Calculated properties

Compound & Case & Functional & Remark & Result \\
\hline
interstitial chlorine in low-density amorphous InGaZnO$_{4}$ (5.24 g/cm³) & site with chloride when q = -1, Cl–Zn and Cl–In bond lengths 2.40 and 2.66 Å respectively, n-type limit with E$_{F}$ at the CBM, vs. 1/2 Cl$_{2}$ & HSE06 (relaxed in HSE06) & a learned potential made the glass; not checked against measurements; one site in one model & formation energy of the defect in the -1 charge state -1.40 eV \\
Ir(CH$_{2}$CCH$_{2}$)(CO)$_{3}$ adsorbate on Ir(111) & - & rev-vdW-DF2 & this method missed its lab check; some starts fell apart, so it may be short-lived & formation energy w.r.t. Ir(s) + CH$_{4}$(g) + H$_{2}$O(g) + H$_{2}$(g) 6.02 eV \\
Rh(211) with adsorbed BHOC(CF$_{3}$)(CHC(CF$_{3}$)(O)) & - & RPBE//rev-vdW-DF2 & the same calculation in rev-vdW-DF2 missed its lab check; some starts fell apart, so it may be short-lived & E$_{form}$ relative to BH$_{3}$, H$_{2}$O, CH$_{4}$, HF and H$_{2}$ gases 9.38 eV \\
COOH adsorbed on Mo(110) precovered with 5.3 Cl per nm² & 1.12 nm² cell & RPBE//rev-vdW-DF2 & the same calculation in rev-vdW-DF2 missed its lab check on clean surfaces & formation energy relative to H$_{2}$O(g), CH$_{4}$(g) and H$_{2}$(g) 2.15 eV; change in E$_{ads}$ with respect to the pristine surface (positive = less strongly bound) 0.61 eV \\
CCHCHCHCHCC adsorbate on Ru(10$\bar{1}$5) & - & rev-vdW-DF2 & this method missed its lab check & energy of formation from CH$_{4}$(g) and H$_{2}$(g) 5.85 eV \\
SiClCH3 adsorbed on the Si-terminated (10-11) surface of hexagonal MoSi2 & - & rev-vdW-DF2 & this method missed its lab check & formation energy relative to CH$_{4}$(g), SiH$_{4}$(g), HCl(g) and H$_{2}$(g) -1.60 eV \\
Ti(CH3C(CH2)CH3)(N(CH3)2)2Cl adsorbed on Al-terminated Al3Ti(110) & - & RPBE//rev-vdW-DF2 & the same calculation in rev-vdW-DF2 missed its lab check & formation energy E$_{f}$ with respect to solid titanium and gaseous CH$_{4}$, NH$_{3}$, HCl and H$_{2}$ 6.71 eV \\
atomic H adsorbed on Al-terminated θ-CuAl2(001) precovered with 10.9 O per nm² & 1.46 nm² cell & r2SCAN+rVV10//rev-vdW-DF2 & the same calculation in rev-vdW-DF2 missed its lab check on clean surfaces; the surface itself rearranges; the layer has a lower arrangement that the search missed; may include a further rebuilding of the surface & ΔE$_{f}$ (vs. H$_{2}$(g)) -0.49 eV; change in E$_{ads}$ with respect to the pristine surface (positive = less strongly bound) -0.42 eV \\